Simulation summary

We ran WC on Tl₃AsS₃ [R3m] (under an applied pressure of 1.5 GPa) and found that its hole effective mass (harmonic mean over directions) is 0.317 mₑ.